tetragonal IrRu [P4/mmm] was studied in DFT (LDA), where its DOS near E$_{F}$ (about ±0.2 eV) equals 0.879 states/eV per atom and its ⟨v$_{F}$⟩ equals 7.006 10⁵ m/s.
a tetragonal AgCuZn$_{2}$(110) slab [P4/mmm] (8.5 Å slab) was studied in WC (remark: doubtful), where its DOS near E$_{F}$ (about ±0.2 eV) equals 0.295 states/eV per atom.
rhombohedral CdPbTe$_{2}$ [R$\bar{3}$m] was studied in DFT-PBEsol, where its DOS near E$_{F}$ (about ±0.2 eV) equals 0.137 states/eV per atom, its ⟨v$_{F}$⟩ equals 5.376 10⁵ m/s, its shear modulus (VRH average) equals 20.85 GPa, its VRH Young's modulus equals 54.82 GPa, its single-crystal elastic constant C11 equals 75.13 GPa and its single-crystal elastic constant C12 equals 34.54 GPa.
Within DFT-PBEsol, the (001) surface of W4GaS8 [F-43m] (9.8 Å film) is found to have a DOS near E$_{F}$ (about ±0.2 eV) of 0.365 states/eV per atom.
Within DFT-PBE, a trigonal Ga$_{3}$Ni$_{2}$(0001) slab [P$\bar{3}$m1] (14.8 Å slab) is found to have a DOS near E$_{F}$ (about ±0.2 eV) of 0.280 states/eV per atom.
LaIr2As2 [P4/nmm] was studied in DFT-PBE, where its DOS near E$_{F}$ (about ±0.2 eV) equals 0.575 states/eV per atom.
an orthorhombic NiSi$_{2}$Ti(100) slab [Pmmn] (3.8 Å slab) was studied in DFT (LDA), where its DOS near E$_{F}$ (about ±0.2 eV) equals 0.761 states/eV per atom.
Within DFT-PBEsol, a hexagonal AuCd(11$\bar{2}$0) slab [P$\bar{6}$m2] (10.6 Å slab) is found to have a DOS near E$_{F}$ (about ±0.2 eV) of 0.335 states/eV per atom.